r2SCAN gives a (010) film of Sc2NiAs (about 9 Å thick (on the ordered crystal's own axes), with Pt for the outermost Ni) a N(E) within ~0.2 eV of E<sub>F</sub> of 0.457 states/eV per atom, a near-E<sub>F</sub> spin polarization of -5.61 % and a highest spin magnetic moment among all atomic sites of 0.198 μ_B.

PBEsol gives HfZr<sub>2</sub>Cr<sub>2</sub>N<sub>5</sub> (No. 12) (remark: without LO-TO splitting) a highest optical phonon frequency at Γ of 648 1/cm.

PBEsol predicts that the (100) surface of PtIn5 (I4/mcm) (10.5 Å film) has a N(E) within ~0.2 eV of E<sub>F</sub> of 0.519 states/eV per atom.

BEEF-vdW predicts that Ge<sub>2</sub>PtS<sub>2</sub>Te<sub>2</sub> (No. 12) (remark: doubtful: the gap is so narrow that the bands may be inverted) has a harmonic average of the effective mass of holes over crystal directions of 0.469 m0.

rev-vdW-DF2 gives a nanosheet of W<sub>2</sub>S<sub>3</sub>Se (No. 8) (number of layers: 2) (remark: doubtful) a m<sub>e</sub>* of 0.45 m0.

HSE06 gives Li<sub>12</sub>Ta<sub>3</sub>BiO<sub>16</sub> (No. 160) an E<sub>f</sub> of -2.31 eV atom⁻¹.

SevenNet-0 (machine-learned potential) gives Ba2Ca2Au4BiSb3 (Cm) a transverse elastic wave velocity in the polycrystal of 1.196 km/s and a Debye temperature from elastic constants of 130.0 K.

LDA gives a nanosheet of In<sub>2</sub>SiS<sub>2</sub>Se (No. 2) (number of layers: 2) an electron affinity of 3.19 eV.

r²SCAN+rVV10+SOC predicts that scandium-site hafnium (Hf<sub>Sc</sub>) in YScIn<sub>2</sub>N<sub>4</sub> (No. 12) (substituted fraction x = 1/4) (remark: doubtful: it includes the strain energy of another functional's geometry) has a substitution energy of 0.50 eV.

r²SCAN+SOC gives the (100) surface of LaRhPdGa2 (P4/nmm) (4.3 Å film) a surface energy σ of 1.18 J m⁻².

HSE06 predicts that NiCu (No. 141) has a calculated E<sub>gap</sub> of 0.00 eV.

r²SCAN+SOC predicts that La4Ag3Zn (P4/mmm) has a N(E) within ~0.4 eV of E<sub>F</sub> of 0.955 states/eV per atom.

r²SCAN-L gives Pt substituting for Ta (13-fold site) in Ta2Se (P4/nmm) (1 in 16) a N(E) within ~0.4 eV of E<sub>F</sub> of 0.498 states/eV per atom.

PBEsol+DMFT gives La<sub>3</sub>CoGaS<sub>7</sub> (No. 173) a largest screened d-shell local moment in the paramagnetic phase of 2.775 μ_B and a max. instantaneous d moment of 2.828 μ_B.

PBEsol gives a neutral Pt-on-Ge antisite in Pt5PdGe2Si (Cm) (27-atom cell, from the pure elements) a formation energy of 2.11 eV.

MACE-MPA-0 (machine-learned potential) gives La2IrRhAu (Pm) a B<sub>0</sub> of 84 GPa.

r2SCAN predicts that a SrCaCr<sub>2</sub>O<sub>8</sub>(100) slab (No. 119) (11.1 Å thin film) has an E<sub>vac</sub> − E<sub>VBM</sub> of 7.55 eV.

Measurements on Cu3Sn (phase not stated) find a formation enthalpy of -30.1 kJ/mol. LDA predicts that Cu<sub>3</sub>Sn (No. 194) (remark: doubtful: it includes the strain energy of another functional's geometry) has an E<sub>f</sub> of 0.03 eV atom⁻¹.

PBEsol+DMFT gives ZrFe4Si2 (P42/mnm) a largest screened d-shell local moment in the paramagnetic phase of 0.578 μ_B, a max. instantaneous d moment of 1.831 μ_B and a mass enhancement factor of 1.768.

PET-MAD-S 1.6 (machine-learned potential) gives ZrScPd16 (C2/m) an E<sub>f</sub> of -0.44 eV atom⁻¹.

r²SCAN+SOC gives PtSSe (No. 6) a calculated direct band gap of 0.800 eV.

SevenNet-l3i5 (machine-learned potential) predicts that Ti2WMoC4 (C2/m) (remark: without LO-TO splitting) has a highest optical phonon frequency at Γ of 686 1/cm.

PBEsol gives a MoRh<sub>2</sub>Al(110) slab (No. 123) (4.0 Å thin film) a work function φ of 4.77 eV.

SevenNet-0 (machine-learned potential) gives Na<sub>7</sub>Ag<sub>5</sub>Sb<sub>4</sub>O<sub>16</sub> (No. 3) a Voigt–Reuss–Hill shear modulus of 25.11 GPa, a Young's modulus E in the Hill approximation of 65.16 GPa, a maximum phonon frequency at Γ (simulation cell) of 585.8 1/cm, a Poisson's ratio from the Hill-averaged bulk and shear moduli of 0.297, a longitudinal acoustic velocity (polycrystalline average) of 4.001 km/s and a transverse elastic wave velocity in the polycrystal of 2.149 km/s.